Within r²SCAN, orthorhombic lithium orthoniobate (Cmcm, #63) is found to have an ε∞ of 2.94, a lowest optical phonon frequency ω_opt(Γ) of 83 cm^-1 and a maximum zone-center phonon frequency with LO-TO splitting of 868 cm^-1. AlRhO3 (P63/mmc) was studied in DD-r²SCANH with spin-orbit coupling, where its calculated bandgap equals 4.03 eV. Within GGA-PBE, hexagonal Re3Pt (P63/mmc, #194) is found to have a heat of formation of -0.24 eV per atom. Within r²SCAN+U, Li2CuFeF6 (P1) is found to have a density ρ of 3.89 g/cc and an E_hull (compound itself excluded from the hull) of 38 meV/atom. Within r²SCAN, tetragonal SrBi5 (P4/mmm, #123) is found to have a density ρ of 9.38 g/cc, an E_hull (compound itself excluded from the hull) of 103 meV/atom, a cohesive energy per atom of 2.45 eV per atom and a DOS at the Fermi level of 0.67 per eV per atom. Within DD-r²SCANH with spin-orbit coupling, orthorhombic Zn2PBr (Pna21, #33) is found to have a calculated bandgap of 3.40 eV. Within r²SCAN, LiP4 (C2/m) (temperature: 300) is found to have a κph anisotropy (most conductive over least conductive direction) at room temperature in r2SCAN of 10.4, an off-diagonal fraction κOD/κL at room temperature (BTE, r2SCAN) of 10 % and a four-phonon scattering fraction for heat-carrying modes at room temperature from the Boltzmann transport equation with r2SCAN of 28 %. orthorhombic BeGeN2 (Pmc21, #26) was studied in r²SCAN, where its density ρ equals 4.96 g/cc, its E_hull (compound itself excluded from the hull) equals -163 meV/atom and its cohesive energy per atom equals 5.08 eV per atom. rhombohedral InGaTe2 (R3m, #160) was studied in r²SCAN, where its cell volume per atom equals 34.6 Å³ per atom. rhombohedral cesium tin fluoride (R3m, #160) was studied in HSE, where its calculated direct gap Eg^dir equals 3.95 eV. Within r²SCAN, trigonal Zn2PbAs2 (P-3m1, #164) is found to have a cell volume per atom of 22.2 Å³ per atom. monoclinic NaTiO(PO4) (Cc, #9) was studied in at 0 K, r²SCAN, where its largest component of the clamped Pockels tensor equals 56.13 pm/V, its clamped (n³r)_max equals 516.5 pm/V and its maximum clamped EO figure of merit n³r/εr (εr in the field direction) equals 17.15 pm/V.